{"formula": "amorphous In-Zn-O with In:Zn = 2:1", "case": "O atom (bonded to 4 In at 2.14 to 2.33 Å), defect-free, quenched sample 2", "xc": "LAK on r²SCAN geometries", "remark": "such values missed their lab check; a learned potential made the glass", "¹⁷O quadrupole coupling constant (C_Q) [MHz]": 1.07}
{"formula": "amorphous indium gallium zinc oxide with an atomic ratio of In:Ga:Zn = 1:1:2", "case": "O atom (bonded to 1 In, 1 Ga and 2 Zn; 2.50 Å from the defect) at an O vacancy holding two H (charge 0; as two H on metals; the missing O was bonded to 1 In and 3 Zn; nearest metals Zn at 1.8 Å, In at 2.1 Å, Zn at 2.1 Å, Zn at 2.6 Å and Zn at 3.5 Å)", "xc": "r2SCAN", "remark": "such values missed their lab check; a learned potential made the glass", "¹⁷O quadrupole coupling constant (C_Q) [MHz]": 4.28, "quadrupole asymmetry parameter η": 0.29}
{"formula": "glassy InGaZnO4", "case": "O atom (bonded to 2 In and 1 Ga; 2.68 Å from the defect) at an O vacancy holding one H (charge +1; as H on metal; the missing O was bonded to 3 In and 1 Zn; nearest metals Zn at 2.1 Å, In at 2.1 Å, In at 2.6 Å, In at 2.8 Å and Ga at 3.0 Å)", "xc": "LAK on r²SCAN geometries", "remark": "such values missed their lab check; a learned potential made the glass; the structure isn't a minimum in HSE06", "¹⁷O quadrupole coupling constant (C_Q) [MHz]": 5.94}
{"formula": "amorphous In-Zn oxide (In:Zn = 1:1)", "case": "O atom (bonded to 4 In; 3.08 Å from the defect) at interstitial H (charge -1; as H on metal; nearest metals Zn at 1.7 Å, In at 1.8 Å, Zn at 2.5 Å, In at 2.8 Å and Zn at 3.3 Å)", "xc": "r2SCAN", "remark": "such values missed their lab check; a learned potential made the glass; usually not the lowest form at this charge", "¹⁷O quadrupole coupling constant (C_Q) [MHz]": 2.25, "quadrupole asymmetry parameter η": 0.79}
{"formula": "amorphous Ga-Zn-O with Ga:Zn = 2:1", "case": "O atom (bonded to 2 Ga and 1 Zn; to 2 Ga and 2 Zn without the defect; 3.82 Å from the defect) at interstitial H (charge -1; as H on metal; nearest metals Ga at 1.7 Å, Ga at 1.8 Å, Ga at 3.2 Å, Ga at 3.3 Å and Ga at 3.6 Å)", "xc": "HSE06 on r²SCAN geometries", "remark": "such values missed their lab check; a learned potential made the glass; usually not the lowest form at this charge; includes a lasting rearrangement of the glass", "¹⁷O quadrupole coupling constant (C_Q) [MHz]": 5.65}
{"formula": "amorphous indium gallium zinc oxide with an atomic ratio of In:Ga:Zn = 1:3:6", "case": "O atom (bonded to 1 In and 3 Zn; 3.12 Å from the defect) at an O vacancy holding one H (charge -1; as H on metal; the missing O was bonded to 1 Ga and 3 Zn; nearest metals Zn at 1.4 Å, Zn at 1.4 Å, Zn at 1.6 Å, Zn at 3.4 Å and Zn at 3.4 Å)", "xc": "r2SCAN", "remark": "such values missed their lab check; a learned potential made the glass; metals trap two of the electrons, and in HSE06 such forms are almost never as stable as charge +1", "¹⁷O quadrupole coupling constant (C_Q) [MHz]": 2.28, "quadrupole asymmetry parameter η": 0.42}
{"formula": "amorphous In-Ga-Zn oxide (In:Ga:Zn = 4:2:3)", "case": "O atom (bonded to 3 In; 3.73 Å from the defect) at interstitial H (charge +1; as a hydroxyl; nearest metals Ga at 2.4 Å, Zn at 2.5 Å, In at 2.5 Å, Zn at 2.7 Å and In at 2.7 Å)", "xc": "r2SCAN", "remark": "such values missed their lab check; a learned potential made the glass", "¹⁷O quadrupole coupling constant (C_Q) [MHz]": 5.79, "quadrupole asymmetry parameter η": 0.28}
{"formula": "amorphous In-Ga-Zn oxide (In:Ga:Zn = 10:1:1)", "case": "O atom (bonded to 2 In and 1 Zn; 1.60 Å from the defect) at interstitial H (charge +1; as a hydroxyl; nearest metals Zn at 2.2 Å, In at 2.6 Å, In at 2.7 Å, In at 2.8 Å and In at 2.9 Å)", "xc": "HSE06 on r²SCAN geometries", "remark": "such values missed their lab check; a learned potential made the glass", "¹⁷O quadrupole coupling constant (C_Q) [MHz]": 4.26}
{"formula": "amorphous In-Zn-O with In:Zn = 1:2", "case": "O atom (bonded to 2 In and 1 Zn; to 2 In and 2 Zn without the defect; 2.30 Å from the defect) at an O vacancy (charge +2; the missing O was bonded to 4 In; nearest metals In at 2.4 Å, In at 2.4 Å, In at 2.5 Å, In at 2.7 Å and Zn at 3.0 Å)", "xc": "LAK on r²SCAN geometries", "remark": "such values missed their lab check; a learned potential made the glass; the structure isn't a minimum in HSE06", "¹⁷O quadrupole coupling constant (C_Q) [MHz]": 2.60}
{"formula": "amorphous In-Zn-O with In:Zn = 5:1", "case": "O atom (bonded to 4 In; 3.19 Å from the defect) at interstitial H (charge -1; as a hydroxyl; nearest metals In at 2.5 Å, In at 2.6 Å, In at 2.6 Å, In at 2.7 Å and In at 3.0 Å)", "xc": "HSE06 on r²SCAN geometries", "remark": "such values missed their lab check; a learned potential made the glass; it may ionize in a larger cell; metals trap two of the electrons, and in HSE06 such forms are almost never as stable as charge +1; includes a lasting rearrangement of the glass", "¹⁷O quadrupole coupling constant (C_Q) [MHz]": 2.62}
{"formula": "amorphous indium gallium zinc oxide with an atomic ratio of In:Ga:Zn = 3:2:1", "case": "O atom (bonded to 2 In and 1 Ga at 1.83 to 2.20 Å), defect-free, quenched sample 2", "xc": "r2SCAN", "remark": "such values missed their lab check; a learned potential made the glass", "¹⁷O quadrupole coupling constant (C_Q) [MHz]": 4.97, "quadrupole asymmetry parameter η": 0.58}
{"formula": "amorphous In-Ga-O with In:Ga = 1:2", "case": "O atom (bonded to 1 In and 2 Ga; 3.78 Å from the defect) at interstitial H (charge -1; as a hydroxyl; nearest metals Ga at 2.5 Å, In at 2.6 Å, Ga at 2.6 Å, In at 2.8 Å and Ga at 2.9 Å)", "xc": "HSE06 on r²SCAN geometries", "remark": "such values missed their lab check; a learned potential made the glass; metals trap two of the electrons, and in HSE06 such forms are almost never as stable as charge +1; includes a lasting rearrangement of the glass", "¹⁷O quadrupole coupling constant (C_Q) [MHz]": 6.50}
{"formula": "amorphous indium gallium zinc oxide with an atomic ratio of In:Ga:Zn = 2:2:1", "case": "O atom (bonded to 1 In, 2 Ga and 1 Zn; 3.81 Å from the defect) at interstitial H (charge -1; as H on metal; nearest metals In at 1.8 Å, In at 2.0 Å, Ga at 2.8 Å, In at 3.1 Å and Zn at 3.2 Å)", "xc": "LAK on r²SCAN geometries", "remark": "such values missed their lab check; a learned potential made the glass; usually not the lowest form at this charge", "¹⁷O quadrupole coupling constant (C_Q) [MHz]": 3.77}
{"formula": "amorphous In2O3", "case": "O atom (bonded to 4 In; 2.65 Å from the defect) at an O vacancy holding one H (charge +1; as H on metal; the missing O was bonded to 4 In; nearest metals In at 2.0 Å, In at 2.1 Å, In at 2.4 Å, In at 2.4 Å and In at 3.7 Å)", "xc": "r2SCAN", "remark": "such values missed their lab check; a learned potential made the glass", "¹⁷O quadrupole coupling constant (C_Q) [MHz]": 1.31, "quadrupole asymmetry parameter η": 0.76}
{"formula": "amorphous In-Ga-Zn oxide (In:Ga:Zn = 2:1:1)", "case": "O atom (bonded to 3 In and 1 Zn; to 2 In and 1 Zn without the defect; 3.15 Å from the defect) at interstitial H (charge -1; as H on metal; nearest metals In at 1.7 Å, In at 2.1 Å, Zn at 2.5 Å, In at 3.2 Å and In at 3.4 Å)", "xc": "r2SCAN", "remark": "such values missed their lab check; a learned potential made the glass; usually not the lowest form at this charge; includes a lasting rearrangement of the glass", "¹⁷O quadrupole coupling constant (C_Q) [MHz]": 3.52, "quadrupole asymmetry parameter η": 0.43}
{"formula": "amorphous indium gallium zinc oxide with an atomic ratio of In:Ga:Zn = 5:1:3", "case": "O atom (bonded to 2 In, 1 Ga and 1 Zn at 1.85 to 2.37 Å), defect-free, quenched sample 1", "xc": "r²SCAN with semicore states", "remark": "such values missed their lab check; a learned potential made the glass; the sign means little, as η is near 1", "¹⁷O quadrupole coupling constant (C_Q) [MHz]": -1.11}